{"formula": "one Cr adatom on freestanding intact graphene with the in-plane lattice expanded by 2% biaxially", "xc": "rev-vdW-DF2 on r²SCAN+rVV10 geometries", "remark": "the same calculation in r2SCAN+rVV10 missed its lab check", "binding energy (at its deepest site, against the free atom, positive if bound) [eV]": 0.50, "energy relative to the free atom (at the transition state for passing through) [eV]": 6.50}
{"formula": "free-standing graphene with a Stone-Wales defect and one F atom", "xc": "RPBE-D3(0) on r²SCAN+rVV10 geometries", "remark": "barely checked against measurements", "binding energy (at its deepest site, against the free atom, positive if bound) [eV]": 2.51, "energy relative to ½ F2 (at its deepest site) [eV]": -1.53, "energy relative to an adatom on the pristine sheet (at its deepest site) [eV]": -0.98}
{"formula": "one lead atom on free-standing monolayer 1H-WSe2 with a vacancy of one tungsten and three of its selenium neighbours (cut from the upper face)", "xc": "r²SCAN+rVV10", "remark": "this method missed its lab check", "binding energy (at its deepest site, against the free atom, positive if bound) [eV]": 3.02, "energy relative to the free atom (at the transition state for passing through) [eV]": -1.75, "energy relative to bulk Pb (at its deepest site) [eV]": 0.08, "energy relative to bulk Pb (at the transition state for passing through) [eV]": 1.35, "energy relative to an adatom on the pristine sheet (at its deepest site) [eV]": -2.10, "energy relative to an adatom on the pristine sheet (at the transition state for passing through) [eV]": -0.83}
{"formula": "cubic Mo", "sg": "Im-3m", "case": "substitutional-interstitial Ru-H pair (Ru on the Mo site), separated by 1.75 Å, 2 host atoms adjacent to both, 3 Mo around H, 108-site supercell", "xc": "r2SCAN meta-GGA", "remark": "not checked against measurements", "binding energy (positive if they attract) [eV]": 0.107}
{"formula": "Al", "sg": "Fm-3m", "case": "B-O pair (interstitial B and interstitial O), 108-site supercell, 4.42 Å apart, sharing no host neighbours, B beside 6 Al, O beside 4 Al", "xc": "PBEsol on rescaled r²SCAN geometries", "remark": "not checked against measurements", "binding energy (positive if they attract) [eV]": -0.014}
{"formula": "hexagonal Ru", "sg": "P63/mmc", "case": "substitutional-interstitial Mn-H pair (Mn on the Ru site), separated by 3.30 Å, 3 host atoms adjacent to both, 6 Ru around H, 96-site supercell", "xc": "PBEsol on rescaled r²SCAN geometries", "remark": "not checked against measurements; the functionals find different magnetic states", "binding energy (positive if they attract) [eV]": 0.018}
{"formula": "1T-ZrS2 monolayer, free-standing, with adjacent upper-face and lower-face S vacancies at minimum separation and one Re atom", "xc": "RPBE on r²SCAN+rVV10 geometries", "remark": "the same calculation in r2SCAN+rVV10 missed its lab check; includes a lasting relaxation of the sheet; the empty opening is metastable", "binding energy (at its deepest site, against the free atom, positive if bound) [eV]": 4.80, "energy relative to the free atom (at the transition state for passing through) [eV]": -3.51, "energy relative to an adatom on the pristine sheet (at its deepest site) [eV]": -0.95, "energy relative to an adatom on the pristine sheet (at the transition state for passing through) [eV]": 0.35}
{"formula": "cubic Cu", "sg": "Fm-3m", "case": "substitutional Ru-Ti pair (both on Cu sites), 108 atoms in the defect-free supercell", "xc": "PBEsol on rescaled r²SCAN geometries", "remark": "the same calculation in r2SCAN missed its lab check on indium's pairs in Cu and Ag; the interaction reaches far, so further shells and periodic images may matter", "binding energy (of the most stable configuration found, positive if they attract) [eV]": 0.762}
{"formula": "one Re atom on free-standing monolayer h-BN with a Stone-Wales defect", "xc": "RPBE on r²SCAN+rVV10 geometries", "remark": "the same calculation in r2SCAN+rVV10 missed its lab check; a site away from the opening is lower", "binding energy (at its deepest site, against the free atom, positive if bound) [eV]": 2.03, "energy relative to an adatom on the pristine sheet (at its deepest site) [eV]": -2.20}
{"formula": "one O atom on free-standing graphene with a four-atom hole (one C and its three neighbours) whose 6 rim atoms each carry one H", "xc": "RPBE-D3(0) on r²SCAN+rVV10 geometries", "remark": "barely checked against measurements", "binding energy (at its deepest site, against the free atom, positive if bound) [eV]": 4.67, "energy relative to ½ O2 (at its deepest site) [eV]": -1.79, "energy relative to an adatom on the pristine sheet (at its deepest site) [eV]": -2.85}
{"formula": "one S atom on free-standing monolayer h-BN with a four-atom hole (one N and its three neighbours) whose 6 rim atoms each carry one H", "xc": "HSE06-D3(BJ) on r²SCAN+rVV10 geometries", "remark": "barely checked against measurements", "binding energy (at its deepest site, against the free atom, positive if bound) [eV]": 1.18, "energy relative to an adatom on the pristine sheet (at its deepest site) [eV]": -0.40}
{"formula": "one Sr atom on free-standing monolayer 1H-MoSe2 with two Se vacancies, one in each face and as close as they can be", "xc": "r²SCAN+rVV10", "remark": "this method missed its lab check", "binding energy (at its deepest site, against the free atom, positive if bound) [eV]": 3.75, "energy relative to the free atom (at the transition state for passing through) [eV]": 0.28, "energy relative to bulk Sr (at its deepest site) [eV]": -1.77, "energy relative to bulk Sr (at the transition state for passing through) [eV]": 2.26, "energy relative to an adatom on the pristine sheet (at its deepest site) [eV]": -2.29, "energy relative to an adatom on the pristine sheet (at the transition state for passing through) [eV]": 1.74}